Simulation summary

We ran r²SCAN+rVV10 on monoclinic MoZr2Se3Te3 (Cm) (remark: not the ground state) and found that its mean atomic volume is 27.3 Å³ per atom.
We ran GGA-PBEsol on La6Al2O (Fm-3m) and found that its formation energy is -0.74 eV/atom.
We ran GGA-PBEsol on orthorhombic In5GaP4Sb2 (C222) (uniaxially strained by +0.5% along [010]) (remark: without LO-TO splitting) and found that its top zone-centre optical mode is 321 cm^-1.
When tetragonal Al2PN (P4/mmm) is calculated with LDA, the mean atomic volume is 12.1 Å³ per atom.
We ran HISS on CaYCu2Ga4 (Amm2) and found that its calculated band gap E_g is 0.00 eV.
We ran HSE06 on monoclinic MgCdGe2Bi2As2 (C2) and found that its calculated band gap E_g is 0.00 eV.
When hexagonal PtIr2Cu3 (P-6m2) is calculated with LDA, the D(E) averaged from about 0.2 eV below to about 0.2 eV above E_F is 1.050 states/eV per atom.
We ran GGA-PBEsol on Zn2SnSiO6 (R3) (+1.2% biaxial strain in the (11-20) plane) and found that its strain energy per atom is 3.079 meV/atom and its mean in-plane stress (negative in compression) is 4.109 GPa.
We ran rVV10 on Bi4S4I3Cl (P3m1) and found that its elastic modulus C44 is 8.35 GPa, its frequency of the highest optical mode at Γ in the computed cell is 233.3 cm^-1, its ΔE_mix vs. P3m1 BiSCl and P3m1 BiSI is 4.695 meV/atom and its Poisson's ratio (Voigt–Reuss–Hill average) is 0.291.
We ran PET-OMat-S (machine-learned potential) on tetragonal Sc4SiGeS2 (I-4m2) (remark: without LO-TO splitting) and found that its top zone-centre optical mode is 331 cm^-1.
We ran GGA-PBEsol on LaRu2GeP (I4mm) (remark: without LO-TO splitting) and found that its top zone-centre optical mode is 368 cm^-1.
When Zr3S2Se4 (P-3m1) (+2% biaxial strain in the (0001) plane) is calculated with GFN1-xTB (tight binding) (remark: doubtful: it relaxed to a cell whose proportions differ from the given one's by over 8%), the strain energy per atom is 5.552 meV/atom and the mean in-plane stress (negative in compression) is 1.824 GPa.